Relaxed structures from a DFT study of atomic Cl adsorbed on Co/Si-terminated CoSi(100) precovered with 3.4 CH2CHCH2 per nm²

They can include metastable forms and reference structures, such as a clean host or a free molecule. Learned potentials proposed many of the starting structures, and made any amorphous part.

A slab (C12ClCo48H20Si48), relaxed in rev-vdW-DF2 with the first 48 atoms held:
129
Lattice="12.4992 0 0 -3.1248 9.3744 0 0 0 22.5" pbc="T T F"
Co 0 2.219 6
Co 6.25 2.219 6
Co 3.125 5.344 6
Co 9.374 5.344 6
Co 0 8.469 6
Co 6.25 8.469 6
Si 0.983 0 6.055
Si 7.232 0 6.055
Si 4.107 3.125 6.055
Si 10.357 3.125 6.055
Si 0.983 6.25 6.055
Si 7.232 6.25 6.055
Si 4.687 0.58 6.874
Si 10.937 0.58 6.874
Co 2.468 1.562 6.929
Co 8.718 1.562 6.929
Si 1.562 3.704 6.874
Si 7.812 3.704 6.874
Co -0.657 4.687 6.929
Co 5.593 4.687 6.929
Si -1.562 6.829 6.874
Si 4.687 6.829 6.874
Co 2.468 7.812 6.929
Co 8.718 7.812 6.929
Co 4.687 2.468 8.21
Co 10.937 2.468 8.21
Co 1.562 5.593 8.21
Co 7.812 5.593 8.21
Co -1.562 8.718 8.21
Co 4.687 8.718 8.21
Si 0.58 1.562 8.264
Si 6.829 1.562 8.264
Si 3.704 4.687 8.264
Si 9.954 4.687 8.264
Si 0.58 7.812 8.264
Si 6.829 7.812 8.264
Co 5.344 0 9.139
Co 11.594 0 9.139
Si 3.125 0.983 9.084
Si 9.374 0.983 9.084
Co 2.219 3.125 9.139
Co 8.469 3.125 9.139
Si 0 4.107 9.084
Si 6.25 4.107 9.084
Co -0.906 6.25 9.139
Co 5.344 6.25 9.139
Si 3.125 7.232 9.084
Si 9.374 7.232 9.084
Co 0.009 2.236 10.419
Co 6.281 2.219 10.414
Co 9.397 5.347 10.416
Co 3.138 5.354 10.416
Co 0.027 8.475 10.42
Co 6.258 8.492 10.414
Si 0.984 0.015 10.465
Si 7.233 0.004 10.515
Si 4.113 3.129 10.467
Si 10.357 3.112 10.51
Si 0.99 6.238 10.495
Si 7.23 6.243 10.478
Si 4.726 0.557 11.303
Co 2.465 1.565 11.307
Si 7.829 3.669 11.337
Co 5.607 4.641 11.307
Si -1.532 6.809 11.296
Si 4.688 6.824 11.28
Co 8.712 7.803 11.3
Si 10.953 0.544 11.358
Co 8.725 1.546 11.386
Si 1.566 3.661 11.355
Co -0.659 4.659 11.367
Co 2.48 7.783 11.392
Co 4.746 2.469 12.539
Co -1.52 8.737 12.539
Co 10.968 2.41 12.614
Co 1.566 5.529 12.578
Co 7.842 5.579 12.557
Co 4.703 8.712 12.61
Si 9.978 4.622 12.826
Si 3.708 4.657 12.831
Si 0.602 7.744 12.791
Si 6.844 7.825 12.833
Si 0.593 1.536 12.89
Si 6.844 1.536 12.875
Co 5.37 6.198 13.291
Si 3.221 0.881 13.383
Si 9.464 7.106 13.374
Co 2.337 2.939 13.539
Co 8.523 3.035 13.518
Co -0.93 6.19 13.472
Co 8.582 9.163 13.544
Si 6.293 4.077 13.564
Si 3.248 7.072 13.623
Co 2.169 9.313 13.55
Si 9.43 0.906 13.682
Si 0.055 4.048 13.658
C 12.063 0.13 15.549
C 9.539 0.288 15.518
C 1.552 2.907 15.517
C 7.684 3.103 15.499
C 2.81 3.522 15.469
C 0.285 3.701 15.54
C 8.955 3.684 15.462
C 6.418 3.914 15.482
H 9.059 4.769 15.549
C 2.78 7.238 15.492
C 2.705 8.734 15.498
C 7.692 8.872 15.46
C 4.635 0.094 15.55
H 2.887 4.605 15.587
Cl -1.187 6.669 15.656
H 1.804 6.777 15.708
H 7.632 7.796 15.652
H 3.635 9.266 15.709
H 12.07 1.196 15.775
H 1.51 1.858 15.816
H 7.585 2.058 15.805
H 3.685 2.958 15.784
H 9.823 3.118 15.8
H -2.675 8.937 15.841
H 0.575 8.935 15.765
H 5.556 9.023 15.761
H 4.678 1.131 15.89
H 5.574 3.391 15.944
H -0.567 3.162 15.976
H 6.542 4.9 15.957
H 0.387 4.661 16.067
H 3.551 6.837 16.17
H 9.598 1.103 16.257

A slab (C12ClCo48H20Si48), relaxed in rev-vdW-DF2 with the first 48 atoms held:
129
Lattice="12.4992 0 0 -3.1248 9.3744 0 0 0 22.5" pbc="T T F"
Co 0 2.219 6
Co 6.25 2.219 6
Co 3.125 5.344 6
Co 9.374 5.344 6
Co 0 8.469 6
Co 6.25 8.469 6
Si 0.983 0 6.055
Si 7.232 0 6.055
Si 4.107 3.125 6.055
Si 10.357 3.125 6.055
Si 0.983 6.25 6.055
Si 7.232 6.25 6.055
Si 4.687 0.58 6.874
Si 10.937 0.58 6.874
Co 2.468 1.562 6.929
Co 8.718 1.562 6.929
Si 1.562 3.704 6.874
Si 7.812 3.704 6.874
Co -0.657 4.687 6.929
Co 5.593 4.687 6.929
Si -1.562 6.829 6.874
Si 4.687 6.829 6.874
Co 2.468 7.812 6.929
Co 8.718 7.812 6.929
Co 4.687 2.468 8.21
Co 10.937 2.468 8.21
Co 1.562 5.593 8.21
Co 7.812 5.593 8.21
Co -1.562 8.718 8.21
Co 4.687 8.718 8.21
Si 0.58 1.562 8.264
Si 6.829 1.562 8.264
Si 3.704 4.687 8.264
Si 9.954 4.687 8.264
Si 0.58 7.812 8.264
Si 6.829 7.812 8.264
Co 5.344 0 9.139
Co 11.594 0 9.139
Si 3.125 0.983 9.084
Si 9.374 0.983 9.084
Co 2.219 3.125 9.139
Co 8.469 3.125 9.139
Si 0 4.107 9.084
Si 6.25 4.107 9.084
Co -0.906 6.25 9.139
Co 5.344 6.25 9.139
Si 3.125 7.232 9.084
Si 9.374 7.232 9.084
Co 0.031 2.221 10.414
Co 6.26 2.238 10.418
Co 3.151 5.347 10.418
Co 9.386 5.35 10.417
Co 0.008 8.489 10.417
Co 6.278 8.473 10.42
Si 0.983 0.005 10.509
Si 7.235 0.011 10.464
Si 4.108 3.117 10.512
Si 10.362 3.128 10.467
Si 0.983 6.241 10.474
Si 7.236 6.235 10.499
Si 4.699 0.548 11.34
Si 10.981 0.555 11.304
Co 8.717 1.558 11.309
Si 1.583 3.674 11.336
Co -0.642 4.642 11.308
Si -1.565 6.82 11.279
Si 4.715 6.813 11.303
Co 2.467 7.803 11.297
Co 2.473 1.55 11.38
Si 7.816 3.658 11.359
Co 5.587 4.667 11.382
Co 8.726 7.778 11.389
Co 10.992 2.47 12.54
Co 4.736 8.744 12.543
Co 4.715 2.402 12.61
Co 7.813 5.525 12.585
Co 1.594 5.588 12.555
Co -1.554 8.714 12.6
Si 3.728 4.628 12.842
Si 9.951 4.646 12.831
Si 0.581 7.831 12.798
Si 6.854 7.75 12.801
Si 0.595 1.544 12.86
Si 6.837 1.535 12.855
Co -0.878 6.198 13.291
Si 9.489 0.867 13.385
Si 3.199 7.144 13.384
Co 8.58 2.914 13.55
Co 2.27 3.036 13.524
Co 5.305 6.215 13.506
Co 2.287 9.204 13.549
Co 8.447 9.309 13.543
Si 0.047 4.081 13.555
Si 9.496 7.061 13.615
Si 3.173 0.903 13.687
Si 6.286 4.06 13.658
C 4.867 0.228 15.493
C 3.372 0.356 15.538
C 7.721 2.789 15.5
C 1.393 3.115 15.5
C 8.991 3.382 15.518
C 6.478 3.619 15.523
C 2.681 3.661 15.48
C 0.144 3.949 15.475
C 9.095 7.228 15.494
C 2.419 8.362 15.492
C 9.082 8.725 15.488
C 11.047 0.133 15.574
H 2.812 4.742 15.575
H -2.452 9.216 15.634
H 9.073 4.46 15.678
Cl 5.387 6.689 15.69
H 8.111 6.804 15.742
H 1.827 7.458 15.682
H -0.234 8.75 15.675
H 5.435 1.113 15.791
H 7.638 1.726 15.751
H 1.264 2.068 15.784
H 9.851 2.796 15.839
H 3.526 3.071 15.831
H 3.451 8.311 15.846
H 6.975 9.02 15.835
H 11.147 1.178 15.875
H 5.6 3.093 15.918
H -0.716 3.452 15.938
H 0.287 4.939 15.935
H 6.604 4.554 16.087
H 9.877 6.798 16.141
H 3.022 1.052 16.315

A slab (C12ClCo48H20Si48), relaxed in rev-vdW-DF2 with the first 48 atoms held:
129
Lattice="12.4992 0 0 -3.1248 9.3744 0 0 0 22.5" pbc="T T F"
Co 0 2.219 6
Co 6.25 2.219 6
Co 3.125 5.344 6
Co 9.374 5.344 6
Co 0 8.469 6
Co 6.25 8.469 6
Si 0.983 0 6.055
Si 7.232 0 6.055
Si 4.107 3.125 6.055
Si 10.357 3.125 6.055
Si 0.983 6.25 6.055
Si 7.232 6.25 6.055
Si 4.687 0.58 6.874
Si 10.937 0.58 6.874
Co 2.468 1.562 6.929
Co 8.718 1.562 6.929
Si 1.562 3.704 6.874
Si 7.812 3.704 6.874
Co -0.657 4.687 6.929
Co 5.593 4.687 6.929
Si -1.562 6.829 6.874
Si 4.687 6.829 6.874
Co 2.468 7.812 6.929
Co 8.718 7.812 6.929
Co 4.687 2.468 8.21
Co 10.937 2.468 8.21
Co 1.562 5.593 8.21
Co 7.812 5.593 8.21
Co -1.562 8.718 8.21
Co 4.687 8.718 8.21
Si 0.58 1.562 8.264
Si 6.829 1.562 8.264
Si 3.704 4.687 8.264
Si 9.954 4.687 8.264
Si 0.58 7.812 8.264
Si 6.829 7.812 8.264
Co 5.344 0 9.139
Co 11.594 0 9.139
Si 3.125 0.983 9.084
Si 9.374 0.983 9.084
Co 2.219 3.125 9.139
Co 8.469 3.125 9.139
Si 0 4.107 9.084
Si 6.25 4.107 9.084
Co -0.906 6.25 9.139
Co 5.344 6.25 9.139
Si 3.125 7.232 9.084
Si 9.374 7.232 9.084
Co 0.023 2.223 10.409
Co 6.267 2.242 10.416
Co 3.152 5.361 10.414
Co 9.383 5.353 10.424
Co 0.014 8.475 10.41
Co 6.272 8.473 10.425
Si 4.111 3.145 10.478
Si 10.359 3.128 10.468
Si 0.989 6.24 10.487
Si 7.231 6.246 10.511
Si -2.141 9.369 10.499
Si 4.11 9.36 10.486
Si 10.977 0.547 11.307
Si 4.699 0.571 11.297
Co 8.719 1.542 11.319
Co 2.465 1.56 11.319
Si 1.587 3.669 11.34
Co -0.641 4.641 11.31
Si -1.56 6.818 11.281
Co 2.476 7.788 11.335
Si 7.826 3.656 11.359
Co 5.587 4.678 11.368
Si 4.698 6.803 11.35
Co 8.733 7.779 11.395
Co 4.722 2.485 12.549
Co 10.987 2.466 12.538
Co 7.823 5.521 12.595
Co 1.601 5.551 12.563
Co -1.522 8.725 12.602
Co 4.709 8.703 12.59
Si 6.843 1.546 12.822
Si 0.59 1.555 12.821
Si 9.957 4.637 12.839
Si 0.611 7.782 12.808
Si 3.712 4.657 12.888
Si 6.862 7.75 12.858
Co -0.875 6.194 13.297
Si 9.495 0.845 13.394
Co 2.213 9.319 13.413
Si 3.228 0.893 13.462
Co 8.585 2.899 13.55
Co 5.391 6.158 13.514
Co 8.489 9.301 13.537
Co 2.285 2.943 13.567
Si 0.042 4.074 13.567
Si 9.502 7.067 13.604
Si 3.148 7.188 13.616
Si 6.294 4.036 13.658
C 9.325 8.778 15.448
Cl 4.43 0.231 15.539
C 7.694 2.693 15.472
C 1.286 2.886 15.489
C 8.934 3.346 15.533
C 6.4 3.451 15.496
C 0.126 3.838 15.477
C 4.544 6.137 15.506
C 5.77 6.803 15.453
C 3.249 6.884 15.509
C 9.354 7.283 15.518
H 5.773 7.891 15.544
H -2.19 9.254 15.481
C 11.31 0.202 15.598
C 2.612 3.313 15.583
H 7.647 1.624 15.705
H 1.06 1.837 15.686
H 5.552 2.797 15.738
H 8.968 4.425 15.705
H 11.432 1.262 15.828
H 2.782 4.368 15.78
H 4.54 5.092 15.814
H 6.67 6.296 15.799
H 3.384 2.623 15.924
H 9.81 2.792 15.868
H -0.786 3.429 15.924
H 2.392 6.313 15.89
H 8.44 6.856 15.946
H 0.37 4.795 15.964
H 7.265 9.131 15.981
H -2.265 6.894 16.053
H 3.309 7.838 16.051
H 6.436 4.282 16.217

A slab (C12ClCo48H20Si48), relaxed in rev-vdW-DF2 with the first 48 atoms held:
129
Lattice="12.4992 0 0 -3.1248 9.3744 0 0 0 22.5" pbc="T T F"
Co 0 2.219 6
Co 6.25 2.219 6
Co 3.125 5.344 6
Co 9.374 5.344 6
Co 0 8.469 6
Co 6.25 8.469 6
Si 0.983 0 6.055
Si 7.232 0 6.055
Si 4.107 3.125 6.055
Si 10.357 3.125 6.055
Si 0.983 6.25 6.055
Si 7.232 6.25 6.055
Si 4.687 0.58 6.874
Si 10.937 0.58 6.874
Co 2.468 1.562 6.929
Co 8.718 1.562 6.929
Si 1.562 3.704 6.874
Si 7.812 3.704 6.874
Co -0.657 4.687 6.929
Co 5.593 4.687 6.929
Si -1.562 6.829 6.874
Si 4.687 6.829 6.874
Co 2.468 7.812 6.929
Co 8.718 7.812 6.929
Co 4.687 2.468 8.21
Co 10.937 2.468 8.21
Co 1.562 5.593 8.21
Co 7.812 5.593 8.21
Co -1.562 8.718 8.21
Co 4.687 8.718 8.21
Si 0.58 1.562 8.264
Si 6.829 1.562 8.264
Si 3.704 4.687 8.264
Si 9.954 4.687 8.264
Si 0.58 7.812 8.264
Si 6.829 7.812 8.264
Co 5.344 0 9.139
Co 11.594 0 9.139
Si 3.125 0.983 9.084
Si 9.374 0.983 9.084
Co 2.219 3.125 9.139
Co 8.469 3.125 9.139
Si 0 4.107 9.084
Si 6.25 4.107 9.084
Co -0.906 6.25 9.139
Co 5.344 6.25 9.139
Si 3.125 7.232 9.084
Si 9.374 7.232 9.084
Co 0.006 2.231 10.418
Co 6.281 2.218 10.419
Co 9.4 5.344 10.409
Co 3.136 5.356 10.416
Co 0.028 8.476 10.419
Co 6.258 8.497 10.417
Si 0.983 0.014 10.465
Si 7.235 0.01 10.52
Si 4.112 3.128 10.464
Si 10.356 3.102 10.515
Si 0.989 6.239 10.495
Si 7.231 6.248 10.473
Si 4.727 0.554 11.307
Co 2.461 1.565 11.307
Si 7.826 3.671 11.327
Co 5.606 4.644 11.3
Si -1.532 6.803 11.293
Si 4.686 6.833 11.278
Co 8.717 7.801 11.295
Si 10.948 0.547 11.368
Co 8.722 1.56 11.405
Si 1.563 3.661 11.352
Co -0.657 4.648 11.357
Co 2.476 7.785 11.396
Co 4.74 2.467 12.537
Co 7.855 5.574 12.543
Co -1.513 8.731 12.535
Co 10.966 2.414 12.637
Co 1.56 5.53 12.579
Co 4.7 8.725 12.615
Si 9.975 4.604 12.801
Si 3.698 4.664 12.812
Si 0.598 7.738 12.803
Si 6.848 7.825 12.826
Si 0.597 1.539 12.895
Si 6.847 1.54 12.892
Co 5.371 6.199 13.28
Si 3.218 0.882 13.384
Si 9.474 7.106 13.378
Co 2.339 2.944 13.54
Si 6.27 4.075 13.531
Co -0.93 6.168 13.451
Co 8.596 9.163 13.526
Co 8.47 3.08 13.596
Si 3.254 7.078 13.622
Co 2.17 9.316 13.56
Si 9.425 0.933 13.74
Si 0.061 4.035 13.665
C 7.867 4.1 15.439
C 6.369 4.193 15.45
C 7.77 8.774 15.423
C 9.559 0.084 15.499
C 12.075 0.153 15.518
C 1.571 2.931 15.527
C 2.831 3.541 15.465
H 8.426 5.039 15.456
C 2.789 7.248 15.495
C 2.711 8.744 15.504
C 4.635 0.097 15.557
C 0.303 3.731 15.555
H 2.907 4.625 15.57
Cl -1.514 6.537 15.617
H 5.615 8.731 15.585
H 11.983 1.216 15.745
C 8.542 2.907 15.676
H 1.815 6.783 15.711
H 7.814 7.704 15.654
H 3.639 9.28 15.717
H 1.52 1.884 15.832
H 3.717 2.986 15.773
H 0.579 8.935 15.774
H -2.617 9.042 15.816
H 4.669 1.134 15.897
H 5.899 3.327 15.941
H 5.987 5.127 15.891
H 7.967 2.052 16.04
H 9.593 2.938 15.973
H -0.547 3.205 16.012
H 0.42 4.698 16.064
H 3.559 6.847 16.174
H 9.521 0.763 16.362

A slab (C12Co48H20Si48), relaxed in rev-vdW-DF2 with the first 48 atoms held:
128
Lattice="12.4992 0 0 -3.1248 9.3744 0 0 0 22.5" pbc="T T F"
Co 0 2.219 6
Co 6.25 2.219 6
Co 3.125 5.344 6
Co 9.374 5.344 6
Co 0 8.469 6
Co 6.25 8.469 6
Si 0.983 0 6.055
Si 7.232 0 6.055
Si 4.107 3.125 6.055
Si 10.357 3.125 6.055
Si 0.983 6.25 6.055
Si 7.232 6.25 6.055
Si 4.687 0.58 6.874
Si 10.937 0.58 6.874
Co 2.468 1.562 6.929
Co 8.718 1.562 6.929
Si 1.562 3.704 6.874
Si 7.812 3.704 6.874
Co -0.657 4.687 6.929
Co 5.593 4.687 6.929
Si -1.562 6.829 6.874
Si 4.687 6.829 6.874
Co 2.468 7.812 6.929
Co 8.718 7.812 6.929
Co 4.687 2.468 8.21
Co 10.937 2.468 8.21
Co 1.562 5.593 8.21
Co 7.812 5.593 8.21
Co -1.562 8.718 8.21
Co 4.687 8.718 8.21
Si 0.58 1.562 8.264
Si 6.829 1.562 8.264
Si 3.704 4.687 8.264
Si 9.954 4.687 8.264
Si 0.58 7.812 8.264
Si 6.829 7.812 8.264
Co 5.344 0 9.139
Co 11.594 0 9.139
Si 3.125 0.983 9.084
Si 9.374 0.983 9.084
Co 2.219 3.125 9.139
Co 8.469 3.125 9.139
Si 0 4.107 9.084
Si 6.25 4.107 9.084
Co -0.906 6.25 9.139
Co 5.344 6.25 9.139
Si 3.125 7.232 9.084
Si 9.374 7.232 9.084
Co 0.029 2.223 10.415
Co 6.26 2.218 10.414
Co 3.143 5.348 10.418
Co 9.386 5.354 10.417
Co 0.009 8.491 10.421
Co 6.276 8.481 10.421
Si 0.983 0.007 10.511
Si 7.235 0.009 10.484
Si 4.104 3.106 10.504
Si 10.361 3.129 10.466
Si 0.981 6.248 10.48
Si 7.235 6.247 10.499
Si 4.702 0.543 11.345
Si 10.978 0.561 11.311
Co 8.714 1.563 11.325
Si 1.581 3.679 11.336
Si 7.814 3.663 11.343
Co -0.648 4.647 11.306
Co 5.595 4.634 11.325
Si -1.566 6.827 11.277
Si 4.708 6.823 11.271
Co 2.477 7.802 11.313
Co 2.474 1.551 11.379
Co 8.723 7.791 11.394
Co 10.989 2.482 12.545
Co 4.716 2.405 12.605
Co 7.813 5.535 12.57
Co 1.582 5.59 12.559
Co -1.546 8.72 12.604
Co 4.764 8.747 12.581
Si 3.722 4.635 12.831
Si 9.947 4.654 12.825
Si 0.592 7.828 12.819
Si 6.836 1.54 12.858
Si 0.6 1.558 12.855
Si 6.88 7.775 12.856
Co -0.885 6.207 13.289
Co 5.322 6.222 13.332
Si 9.496 0.906 13.405
Si 3.235 7.125 13.402
Co 2.269 3.037 13.524
Co 8.551 2.947 13.568
Si 0.04 4.089 13.551
Si 6.267 4.065 13.591
Si 9.494 7.073 13.611
Co 2.301 9.206 13.563
Co 8.464 9.339 13.561
Si 3.172 0.903 13.687
C 4.892 0.306 15.495
C 3.392 0.364 15.542
C 7.645 2.969 15.51
C 1.378 3.094 15.489
C 8.956 3.463 15.531
C 2.665 3.647 15.474
C 0.129 3.927 15.469
C 6.432 3.855 15.505
C 9.089 7.25 15.495
C 2.509 8.479 15.533
C 9.101 8.747 15.485
C 11.083 0.182 15.583
H 2.779 4.731 15.57
H -2.421 9.216 15.629
H 5.41 1.236 15.743
H 9.125 4.534 15.661
H 8.094 6.842 15.731
H -0.168 8.735 15.673
H 7.484 1.917 15.766
H 1.254 2.047 15.777
H 3.51 3.062 15.835
H 1.979 7.551 15.779
H 11.203 1.225 15.882
H 9.761 2.818 15.883
H -0.736 3.422 15.915
H 0.266 4.91 15.947
H 3.553 8.51 15.854
H 7.006 9.096 15.87
H 5.555 3.394 15.977
H 6.625 4.828 15.983
H 9.849 6.806 16.158
H 3.009 1.039 16.322
